Computed values

| crystal | case | functional | remark | barrier for the forward reaction [eV] | backward barrier [eV] |
|---|---|---|---|---|---|
| structural model 2 of the Si(001)/SiO2 interface | Si dangling bond (backed by three Si, a centre of the Pb family) near the interface, 1.2 Å into the Si from interface 2, total charge 0, reaction: Si-H + H2O → Si-OH + H2 | r²SCAN+rVV10 | one path at one site in one model; a route with other bond changes is lower; not checked against measurements | 1.80 | 2.12 |